Calculated properties

Task: estimate the DFT (PBEsol) result for MgZn5S2Te4 (space group P3m1).
Answer: ΘD (elastic) 233.2 K

Task: estimate the r2SCAN meta-GGA result for Ag2 Cu1 Ru1 (space group No. 119).
Answer: net magnetization 0.48 μB per atom

Task: estimate the DD-PBE0 result for ordered Ge0.5SiSn0.5PbC2 (space group No. 1) (uniaxial ε_[001] = +1%, ε⊥ = 0).
Answer: calculated lowest direct band-gap energy E_dir 0.886 eV

Task: estimate the rVV10 result for molybdenum tribromide (space group No. 12).
Answer: net magnetization 0.00 μB per atom

Task: estimate the r2SCAN meta-GGA result for Nb11Ru (space group Immm).
Answer: average volume per atom 17.5 Å^3/atom

Q: What does r2SCAN meta-GGA give for Nb2Cu (space group P4/nmm) (on the lattice of Nb2Au)?
A: The average distance from each atom to its closest neighbor is 2.816 Å and the Cu-site bond length averaged over the 14 nearest neighbours is 2.977 Å.

Task: estimate the DFT (PBEsol) result for Fe1 La2 Ni1 O6 (space group No. 148).
Answer: net magnetization 0.40 μB per atom

Q: What does optB88-vdW give for RbKMgCl4 (space group I4mm)?
A: The calculated bandgap energy is 4.82 eV.

Task: estimate the GFN1-xTB (tight binding) result for ordered PbSe0.5Te0.5 (space group No. 166) (remark: without LO-TO splitting).
Answer: highest-frequency Γ mode without LO–TO splitting 186 cm^-1

Task: estimate the PET-MAD-S 1.6 (machine-learned potential) result for ordered Hg0.5Zn0.5Se0.75Te0.25 (space group No. 8) (-2.4% isotropic strain within the (001) plane).
Answer: frequency of the lowest Γ-point optical mode (negative values denote imaginary frequencies) 18.40 cm^-1

Q: What does DFT (PBEsol) give for Ga1 La4 Mg3 (space group No. 166) (uniaxial strain ε = +1.5% along [1-100])?
A: The frequency of the lowest Γ-point optical mode (negative values denote imaginary frequencies) is 63.79 cm^-1.

Q: What does DFT-LDA give for zincblende beryllium selenide (space group No. 216) (-0.8% isotropic strain within the (110) plane)?
A: The strain energy Es is 1.371 meV/atom and the avg. in-plane stress (+ = tension) is -1.538 GPa.